DFT results

Compound & Symmetry & Functional & Surface formation energy [J/m2] \\
\hline
rock-salt indium monoselenide(311) slab & #225 & r²SCAN & 0.18 \\